Computed values

Formula & Functional & Remark & Result \\
\hline
single Cu adatom on Ru(0001) with Ti in a quarter of its top layer & r2SCAN+rVV10 & the added element's arrangement is assumed & nearest Ru neighbor distance at the minimum-energy binding site 2.50 angstrom; height h at the preferred adsorption site, above the top atom of the clean surface 1.81 angstrom; atoms-in-molecules (AIM) charge at the lowest-energy site -0.01 e; absolute Hirshfeld spin moment of the adatom at its most stable site 0.00 Bohr magnetons \\
isolated Cu adatom on one Ru layer pseudomorphic with Mo(110) & r2SCAN+rVV10 & the added element's arrangement is assumed & nearest Ru neighbor distance at the minimum-energy binding site 2.46 angstrom; height h at the preferred adsorption site, above the top atom of the clean surface 1.54 angstrom; atoms-in-molecules (AIM) charge at the lowest-energy site -0.02 e; absolute Hirshfeld spin moment of the adatom at its most stable site 0.00 Bohr magnetons \\
single Mo adatom on a coherently strained Ru bilayer on a substrate of Rh(111) & DFT-PBEsol & the added element's arrangement is assumed & nearest Ru neighbor distance at the minimum-energy binding site 2.34 angstrom; height h at the preferred adsorption site, above the top atom of the clean surface 1.71 angstrom; atoms-in-molecules (AIM) charge at the lowest-energy site 0.46 e; absolute Hirshfeld spin moment of the adatom at its most stable site 0.00 Bohr magnetons; energy in the hcp hollow less that in the fcc hollow -0.569 eV \\
a single Ru adatom on two layers of pseudomorphic Ru on Pt(111) & r2SCAN+rVV10 & the added element's arrangement is assumed & d_min(adatom–Ru) at the saddle point of the lowest-energy hopping path 2.28 angstrom; z_TS − z_top(clean) for the lowest-barrier hop 1.54 angstrom; q_Bader at the saddle point of the easiest hop -0.09 e; magnitude of the Hirshfeld atomic spin population N↑ − N↓ of the adatom at the easiest hop's saddle point 1.00 Bohr magnetons \\